First-principles data

PBE0-D3(BJ)//ωB97X-D3(BJ) predicts that the gas-phase dissociative ionization e⁻ + Si(CH2SiMe3)F3 → SiF3⁺ + CH2SiMe3 + 2 e⁻ (remark: not checked against measurements) has a thermochemical threshold energy at 0 K of 13.52 eV.
PBE0-D3(BJ)//ωB97X-D3(BJ) gives the gas-phase ion-pair formation e⁻ + GaMe2I → GaMe2⁺ + I⁻ + e⁻ (remark: not checked against measurements) a thermochemical threshold energy at 0 K of 6.38 eV.
CCSD(T)//ωB97X-D3(BJ) gives the electron-induced heterolytic cleavage InHBr → InH⁺ + Br⁻ in the gas phase (remark: not checked against measurements) a thermochemical threshold energy at 0 K of 6.89 eV.
ωB97M-V//ωB97X-D3(BJ) predicts that the gas-phase ion-pair formation e⁻ + SnMe3(SiCl3) → SnMe2(SiCl3)⁺ + CH3⁻ + e⁻ (remark: not checked against measurements) has a thermochemical threshold energy at 0 K of 9.65 eV.
CCSD(T)//ωB97X-D3(BJ) gives the dissociative attachment process e + BH$_{3}$ → H + BH$_{2}$⁻ in the gas phase (remark: not checked against measurements; a ground state's spin is unsure) a thermochemical threshold energy at 0 K of 4.22 eV.
ωB97M-V//ωB97X-D3(BJ) predicts that electron-attachment-induced AsH$_{3}$ loss from gas-phase GaH$_{3}$(AsH$_{3}$) giving GaH$_{3}$⁻ (remark: not checked against measurements) has a thermochemical threshold energy at 0 K of 0.08 eV.
r2SCAN-D4//ωB97X-D3(BJ) gives the gas-phase dissociative electron attachment e⁻ + n-C4F9 → 1-C4F8⁻ + F (parent molecule: nonafluorobutyl radical) (remark: not checked against measurements) a thermochemical threshold energy at 0 K of 2.10 eV.
r2SCAN-D4//ωB97X-D3(BJ) gives the gas-phase dissociative electron attachment e⁻ + Sn(O)Me2 → Sn(O)Me + CH3⁻ (remark: not checked against measurements) a thermochemical threshold energy at 0 K of 2.14 eV.
PBE0-D3(BJ)//ωB97X-D3(BJ) predicts that the gas-phase ion-pair formation e⁻ + Ge2H6 → GeH3⁺ + GeH3⁻ + e⁻ (remark: not checked against measurements) has a thermochemical threshold energy at 0 K of 9.37 eV.
CCSD(T)//ωB97X-D3(BJ) predicts that dissociative electron attachment to gas-phase AlCl2(OSiH3) yielding Cl⁻ and AlCl(OSiH3) (remark: not checked against measurements) has a thermochemical threshold energy at 0 K of 1.50 eV.
CCSD(T)//ωB97X-D3(BJ) predicts that the gas-phase dissociative electron attachment e⁻ + EtCpH → C5H5⁻ (SMILES [C]1=CC=CC1) + C2H5 (parent molecule: 1-ethylcyclopentadiene) (remark: not checked against measurements) has a thermochemical threshold energy at 0 K of 3.29 eV.
B2GP-PLYP-D3(BJ)//ωB97X-D3(BJ) gives the gas-phase dissociative ionization e⁻ + ScCl2(OMe) → ScCl(OMe) + Cl⁺ + 2 e⁻ (remark: not checked against measurements) a thermochemical threshold energy at 0 K of 18.15 eV.